First-principles data

compound & symmetry & case & experimental value & functional & remark & work function Φ [eV] \\
\hline
NaSnS2 & R-3m & (11-20) surface, 3.8 Å film & - & DFT-PBEsol & - & 4.34 \\
monoclinic PdTa2S5Se & Cm & free-standing 2D crystal, 1L nanosheet & - & rVV10 & doubtful & 5.50 \\
In2GaTe3 & Immm & (100) surface, 8.7 Å film & - & PW91 & - & 4.68 \\
hexagonal Ba2PtAuAs2(11-20) & P-6m2 & slab thickness = 4.5 Å & - & DFT-PBE & - & 3.27 \\
trigonal HfSTe & P3m1 & free-standing 2D crystal, 1L nanosheet & - & DFT (LDA) & - & 4.90 \\
cubic Ta(110) & Im-3m & slab thickness = 9.3 Å & work function 4.8 eV (single crystal, (110) face, linear temperature fit extrapolated to 0 K, thermionic emission) & DFT-PBEsol & - & 4.91 \\
C54 TiGe2(100) & Fddd & slab thickness = 3.8 Å & - & DFT-PBE & - & 4.08 \\
tetragonal FePdNi2(100) & I4/mmm & slab thickness = 3.6 Å & - & DFT-PBEsol & - & 4.87 \\
AuIn2 & P4/nmm & (100) surface, 7.1 Å film & - & DFT-PBEsol & - & 3.96 \\
TaWMo & Fmm2 & (100) surface, 4.8 Å film & - & DFT-PBEsol & - & 4.09 \\
CoSn2 & I4/mcm & (101) surface, 6.1 Å film & - & DFT-PBEsol & - & 4.33 \\
monoclinic TiGeSi(001) & C2/c & slab thickness = 10.8 Å & - & DFT-PBEsol & - & 3.97 \\